First-principles data

crystal  symmetry  system  theory  specific surface energy [J m-2]
In2SeS  Pmn21  (100) surface, 4.1 Å film  PET-OMat-S+D3(BJ) (machine-learned potential)  0.27